Calculated properties

LAK on r2SCAN geometries run on amorphous indium gallium zinc oxide with an atomic ratio of In:Ga:Zn = 4:1:1, O atom (of those within 4 Å) whose 1s level changes most at an O vacancy holding one H (charge -1; with two electrons trapped on metals) (remark: such values missed their lab check; a learned potential made the glass; most sites may ionize in a larger cell; some sites aren't minima in HSE06; some sites include a lasting rearrangement of the glass; most sites are probably less stable than at charge +1) finished: size of the quadrupole coupling C_Q of ¹⁷O (mean over the 5 sites where it's bonded to 3 In and 1 Ga) = 2.50 MHz, size of the quadrupole coupling C_Q of ¹⁷O (mean over the 3 sites where it's bonded to 4 In) = 2.15 MHz
r2SCAN run on amorphous InGaZnO4 cooled from the melt at 270 K/ps, hydroxyl's O at interstitial H (charge -1; with two electrons trapped on metals) (remark: such values missed their lab check; a learned potential made the glass; some sites may ionize in a larger cell; some sites aren't minima in HSE06; most sites include a lasting rearrangement of the glass; most sites are probably less stable than at charge +1) finished: size of the quadrupole coupling C_Q of ¹⁷O (mean over the 6 sites where it's bonded to 2 In and 1 Zn) = 4.78 MHz, size of the quadrupole coupling C_Q of ¹⁷O (mean over the 5 sites where it's bonded to 1 In and 2 Zn) = 5.62 MHz